DFT results

DFT-r2SCAN predicts that the zinc interstitial in zircon-type HfSiO4 has a Bader charge of the Zn atom in charge state +2 of 1.30 e, a Bader charge of the Zn atom in charge state 0 of 1.29 e and a Bader charge of the Zn atom in charge state -2 of 0.39 e. r2SCAN+rVV10 predicts that a top Zn atom (originally bonded to 4 F and 1 O) carrying 1 OCH3 (the surface has 1 F fewer) on fluorinated wurtzite ZnO(10-10), with 11.9 F per nm² (1.34 nm² cell) (remark: the surface is metastable, as it has a lower form) has a Zn Bader charge of 1.42 e, a total Bader charge on the ligands of -0.61 e, an outward relaxation of the Zn atom of 0.02 Å, a shortest zinc–surface bond length of 1.96 Å and a no. of Zn-surface bonds left of 4.